Simulation summary

Formula & Case & Theory & Remark & Result \\
\hline
InGaZnO$_4$ quenched into the amorphous state at 270 K ps⁻¹ & hydroxyl's O at interstitial H (charge -1; with two electrons trapped on metals) & r2SCAN & such values missed their lab check; a learned potential made the glass; some sites may ionize in a larger cell; some sites aren't minima in HSE06; most sites include a lasting rearrangement of the glass; most sites are probably less stable than at charge +1 & size of the quadrupole coupling C_Q of ¹⁷O (mean over the 5 sites where it's bonded to 2 In and 1 Zn) 4.97 MHz; size of the quadrupole coupling C_Q of ¹⁷O (mean over the 3 sites where it's bonded to 1 In and 1 Ga) 6.38 MHz; size of the quadrupole coupling C_Q of ¹⁷O (mean over the 4 sites where it's bonded to 1 In, 1 Ga and 1 Zn) 6.06 MHz; size of the quadrupole coupling C_Q of ¹⁷O (mean over the 4 sites where it's bonded to 1 In and 2 Zn) 5.67 MHz \\
amorphous SiO$_2$ with 4.1 OH/nm² & reaction O-H* + MoO2Cl2 → O-MoO2Cl* + HCl at a full inhibitor layer of benzotriazole (bound by benzotriazole + OH* → C6H4N3* + H2O; 2.1 per nm²), less one molecule per cell,, lateral cell area 1.45 nm², under 10 Pa of gas & transition-state theory on rev-vdW-DF2//r²SCAN+rVV10 & not checked against measurements; one patch of a glass that a learned potential made; the reference layer relaxed to a lower form; the slab has a lower form; with estimated vibrations & log10 of the net rate per site in s⁻¹, ignoring competing reactions (250 °C) -3.1; log10 of the net rate per site in s⁻¹, ignoring competing reactions (400 °C) -2.5; log10 of the net rate per site in s⁻¹, ignoring competing reactions (550 °C) -2.1 \\